Computed values

[mBJ] HfO2 (P42/nmc), F substituting for O, 1 in 16: theoretical largest gap near E_F = 6.284 eV, theoretical occupied-unoccupied gap = 0.000 eV [experiment: undoped HfO2 (phase not stated): band gap = 5.6 eV]
[HSE06@PBE] beta-lithium arsenate: theoretical largest gap near E_F = 6.482 eV, theoretical occupied-unoccupied gap = 6.482 eV
[HSE06@PBE] Bi2OSe2, sheet: theoretical largest gap near E_F = 1.520 eV, theoretical occupied-unoccupied gap = 1.520 eV
[HSE] trigonal Cd3SSeTe (P3m1), neutral Te-on-S antisite defect, 24-atom cell: theoretical largest gap near E_F = 0.979 eV, theoretical occupied-unoccupied gap = 0.979 eV